DFT results

Crystal  Case  Theory  Remark  Result
amorphous In-Zn oxide (In:Zn = 1:2)  O atom (neighbours Zn at 1.91 Å (which has 4 O), In at 2.09 Å (6 O), In at 2.10 Å (6 O)), defect-free, quenched sample 5, 1 eV broadening, energy scale calibrated to ZnO's measured peak  r2SCAN with a full core hole  such values missed their lab check; a learned potential made the glass  onset of the O K-edge absorption (where the cross-section reaches 0.25 Mb) 531.47 eV; centroid of the O K-edge absorption (over 528 to 548 eV) 538.18 eV; peak energy of the O K-edge absorption (1st of 2 peaks) 533.1 eV; peak energy of the O K-edge absorption (2nd of 2 peaks) 536.3 eV
amorphous indium gallium zinc oxide with an atomic ratio of In:Ga:Zn = 3:2:1  O atom (neighbours Zn at 1.95 Å (which has 5 O), In at 2.15 Å (5 O), In at 2.17 Å (5 O), In at 2.22 Å (6 O)), undefected host, quenched structure no. 8, broadening width 1 eV, energies corrected to reproduce the experimental peak in ZnO  LAK with a full core hole on r2SCAN geometries  such values missed their lab check; a learned potential made the glass  onset of the O K-edge absorption (where the cross-section reaches 0.25 Mb) 532.02 eV; centroid of the O K-edge absorption (over 528 to 548 eV) 538.24 eV; peak energy of the O K-edge absorption (1st of 2 peaks) 534.0 eV; peak energy of the O K-edge absorption (2nd of 2 peaks) 536.9 eV
amorphous In-Ga oxide (In:Ga = 1:5)  O atom (neighbours Ga at 1.86 Å (which has 4 O), Ga at 1.86 Å (4 O), In at 2.13 Å (5 O)), defect-free, quenched sample 3, 1 eV broadening, energy scale calibrated to ZnO's measured peak  r2SCAN with a full core hole  such values missed their lab check; a learned potential made the glass  onset of the O K-edge absorption (where the cross-section reaches 0.25 Mb) 532.55 eV; centroid of the O K-edge absorption (over 528 to 548 eV) 538.52 eV; peak energy of the O K-edge absorption (1st of 2 peaks) 535.6 eV; peak energy of the O K-edge absorption (2nd of 2 peaks) 540.0 eV
amorphous In-Zn oxide (In:Zn = 5:1)  O atom (of a hydroxyl; neighbours Zn at 2.04 Å (which has 4 O), In at 2.20 Å (6 O), Zn at 2.25 Å (4 O); H at 0.965 Å; 0.97 Å from the defect) at interstitial H (charge +1; as a hydroxyl; nearest metals Zn at 2.6 Å, In at 2.7 Å, Zn at 2.8 Å, In at 2.9 Å and In at 3.2 Å), 1 eV broadening, energy scale calibrated to ZnO's measured peak  r2SCAN with half a core hole  such values missed their lab check; a learned potential made the glass  onset of the O K-edge absorption (where the cross-section reaches 0.25 Mb) 533.78 eV; centroid of the O K-edge absorption (over 528 to 548 eV) 539.71 eV; peak energy of the O K-edge absorption (1st of 3 peaks) 536.1 eV; peak energy of the O K-edge absorption (2nd of 3 peaks) 538.2 eV; peak energy of the O K-edge absorption (3rd of 3 peaks) 545.1 eV
a-In-Ga-O (cation ratio In:Ga = 1:1)  O atom (neighbours In at 2.08 Å (which has 5 O), In at 2.10 Å (6 O), In at 2.13 Å (5 O); 2.38 Å from the defect) at an O vacancy (charge +2; the missing O was bonded to 3 In and 1 Ga; nearest metals In at 2.1 Å, Ga at 2.2 Å, In at 2.3 Å, In at 2.6 Å and Ga at 3.4 Å), broadening of 1 eV, energy axis shifted so the ZnO peak matches experiment  r2SCAN with a full core hole  such values missed their lab check; a learned potential made the glass  onset of the O K-edge absorption (where the cross-section reaches 0.25 Mb) 531.22 eV; centroid of the O K-edge absorption (over 528 to 548 eV) 538.85 eV; peak energy of the O K-edge absorption (1st of 3 peaks) 532.7 eV; peak energy of the O K-edge absorption (2nd of 3 peaks) 539.6 eV; peak energy of the O K-edge absorption (3rd of 3 peaks) 546.1 eV
amorphous Ga-Zn oxide (Ga:Zn = 5:1)  O atom (neighbours Ga at 1.85 Å (which has 4 O), Ga at 1.87 Å (5 O), Zn at 2.08 Å (4 O)), defect-free, quenched sample 2, 1 eV broadening, energy scale calibrated to ZnO's measured peak  r2SCAN with a full core hole  such values missed their lab check; a learned potential made the glass  onset of the O K-edge absorption (where the cross-section reaches 0.25 Mb) 532.72 eV; centroid of the O K-edge absorption (over 528 to 548 eV) 538.41 eV; peak energy of the O K-edge absorption (1st of 2 peaks) 534.3 eV; peak energy of the O K-edge absorption (2nd of 2 peaks) 537.6 eV
InGaZnO₄ (amorphous, low density, 5.24 g/cm³)  O atom (neighbours Zn at 1.87 Å (which has 3 O), Zn at 1.92 Å (4 O), Zn at 1.92 Å (4 O)), undefected host, quenched structure no. 8, broadening width 1 eV, energies corrected to reproduce the experimental peak in ZnO  r2SCAN with half a core hole  such values missed their lab check; a learned potential made the glass  onset of the O K-edge absorption (where the cross-section reaches 0.25 Mb) 531.15 eV; centroid of the O K-edge absorption (over 528 to 548 eV) 538.47 eV; peak energy of the O K-edge absorption (1st of 3 peaks) 534.2 eV; peak energy of the O K-edge absorption (2nd of 3 peaks) 539.0 eV; peak energy of the O K-edge absorption (3rd of 3 peaks) 544.2 eV
amorphous indium gallium zinc oxide with an atomic ratio of In:Ga:Zn = 4:2:3  O atom (neighbours Ga at 1.82 Å (which has 4 O), In at 2.06 Å (5 O), Zn at 2.11 Å (5 O)), undefected host, quenched structure no. 6, broadening width 1 eV, energies corrected to reproduce the experimental peak in ZnO  r2SCAN with half a core hole  such values missed their lab check; a learned potential made the glass  onset of the O K-edge absorption (where the cross-section reaches 0.25 Mb) 531.41 eV; centroid of the O K-edge absorption (over 528 to 548 eV) 538.88 eV; peak energy of the O K-edge absorption (1st of 4 peaks) 533.8 eV; peak energy of the O K-edge absorption (2nd of 4 peaks) 535.4 eV; peak energy of the O K-edge absorption (3rd of 4 peaks) 537.6 eV; peak energy of the O K-edge absorption (4th of 4 peaks) 545.4 eV